In4PSb3 in P3m1 | PET-OMat-S (machine-learned potential) | lowest zone-center optical phonon frequency (negative if imaginary): 24.47 cm^-1
LaHfRh2 in P4/mmm | vdW-DF-cx | lowest zone-center optical phonon frequency (negative if imaginary): 59.15 cm^-1
Si3Ge3N8 in R-3m, at the lattice parameters of Zr3Si3N8 | DFT (PBEsol) | lowest zone-center optical phonon frequency (negative if imaginary): 161.8 cm^-1
IrIn6 in P4/mmm | DFT (r2SCAN) | lowest zone-center optical phonon frequency (negative if imaginary): 12.50 cm^-1
Mg2VO4 in C2/m | DFT (PBEsol) | lowest zone-center optical phonon frequency (negative if imaginary): -26.44 cm^-1
LiLu2O3H in Immm, at the lattice parameters of LiLa2O3H | MACE-MPA-0 (machine-learned potential) | lowest zone-center optical phonon frequency (negative if imaginary): -571.5 cm^-1
Pd3MgO6 in Cmmm | DFT (r2SCAN) | lowest zone-center optical phonon frequency (negative if imaginary): 154.6 cm^-1 | directionally averaged lattice thermal conductivity κL at 300 K: 27.64 W/m·K | orientation-averaged phonon thermal conductivity at 300 K for isotopically pure material: 28.86 W/m·K
Sr3CaBr8 in I4/mmm, under uniaxial strain of +1.5% in the [001] direction | hybrid DFT (HSE06) | lowest zone-center optical phonon frequency (negative if imaginary): -25.60 cm^-1
SnSeS4 in P2/m, at 8 GPa | rVV10 | lowest zone-center optical phonon frequency (negative if imaginary): 70.07 cm^-1
Sr2CaGaN3 in P4/mmm, sheared by +3.6% between the [110] and [001] axes | PET-OMat-S (machine-learned potential) | lowest zone-center optical phonon frequency (negative if imaginary): 22.64 cm^-1
NiSbO2 in C222_1, under uniaxial strain of +2% in the [100] direction | DFT (PBEsol) | lowest zone-center optical phonon frequency (negative if imaginary): 69.25 cm^-1
HgZn3S3Te in R3m | Stillinger-Weber (force field) | lowest zone-center optical phonon frequency (negative if imaginary): 40.89 cm^-1
Ti2SiGe in P2/m | hybrid DFT (HSE06) | lowest zone-center optical phonon frequency (negative if imaginary): 95.69 cm^-1
BaRh3B2 in P6/mmm, +2% biaxial strain in the (0001) plane, other dimensions held | DFT (r2SCAN) | lowest zone-center optical phonon frequency (negative if imaginary): 77.97 cm^-1
ZnIn2 in I4/mcm | hybrid DFT (HSE06) | lowest zone-center optical phonon frequency (negative if imaginary): 51.37 cm^-1
BaAsPN4 in Cc | DFT (r2SCAN) | lowest zone-center optical phonon frequency (negative if imaginary): 85.38 cm^-1 | one-third of the trace of the high-frequency dielectric tensor: 4.709 | direction-averaged n(0): 2.170
NbPt in P4/mmm | HISS | lowest zone-center optical phonon frequency (negative if imaginary): 149.2 cm^-1
HfZrSiP in R3m | DFT (PBEsol) | lowest zone-center optical phonon frequency (negative if imaginary): 147.5 cm^-1 | basal-plane resistivity due to electron-phonon scattering at 300 K: 73.59 μΩ·cm | phonon contribution to the c-axis resistivity at 300 K: 46.32 μΩ·cm | λ: 0.699 | mean free path of electrons at 300 K: 2.362 nm
rocksalt TiC in Fm-3m, under uniaxial strain of +1% in the [110] direction | GFN1-xTB (tight binding) | lowest zone-center optical phonon frequency (negative if imaginary): 365.4 cm^-1
Hf2AlSiGe in Imm2 | DFT (PBEsol) | lowest zone-center optical phonon frequency (negative if imaginary): 76.51 cm^-1
211 MAX phase Ta2AlC, biaxial ε∥ = -2%, (11-20) plane | PET-MAD-S 1.6 (machine-learned potential) | lowest zone-center optical phonon frequency (negative if imaginary): 62.02 cm^-1
CaSnTe2 in R-3m | DFT (r2SCAN) | lowest zone-center optical phonon frequency (negative if imaginary): 54.08 cm^-1
Co5Li in P4/mmm | hybrid DFT (HSE06) | lowest zone-center optical phonon frequency (negative if imaginary): 60.99 cm^-1
CdHgZn2S4 in P-42m, sheared by +1.8% between the [110] and [001] axes | Stillinger-Weber (force field) | lowest zone-center optical phonon frequency (negative if imaginary): 96.32 cm^-1
RbAg2YCl6 in R-3, on the lattice of KAg2YCl6 | DFT (PBEsol) | lowest zone-center optical phonon frequency (negative if imaginary): 31.86 cm^-1 | one-third of the trace of the high-frequency dielectric tensor: 3.064 | direction-averaged n(0): 1.750 | birefringence Δn (ne − no): -0.194
WAg5 in R32 | MACE-MPA-0 (machine-learned potential) | lowest zone-center optical phonon frequency (negative if imaginary): 69.92 cm^-1
La2Pd2Sn in Immm | DFT (PBEsol) | lowest zone-center optical phonon frequency (negative if imaginary): 81.85 cm^-1 | λ: 0.243 | mean free path of electrons at 300 K: 8.666 nm
Lu4SnC2Sb in P-6m2 | DFT (PBEsol) | lowest zone-center optical phonon frequency (negative if imaginary): 40.54 cm^-1
RuSe2 in P42/mnm | MACE-MPA-0 (machine-learned potential) | lowest zone-center optical phonon frequency (negative if imaginary): 15.03 cm^-1
RuPt in P4/nmm | DFT (PBEsol) | lowest zone-center optical phonon frequency (negative if imaginary): 94.89 cm^-1
ScAlN2 in R-3m | PET-OMAD-S (machine-learned potential) | lowest zone-center optical phonon frequency (negative if imaginary): 211.9 cm^-1 | directionally averaged lattice thermal conductivity κL at 300 K: 24.14 W/m·K | κL (⊥ c, 300 K): 24.64 W/m·K | κL,c(300 K): 23.15 W/m·K | orientation-averaged phonon thermal conductivity at 300 K for isotopically pure material: 24.15 W/m·K
BaCa2SeO6 in R-3, -2% biaxial strain in the (0001) plane | PBE0 | lowest zone-center optical phonon frequency (negative if imaginary): 95.79 cm^-1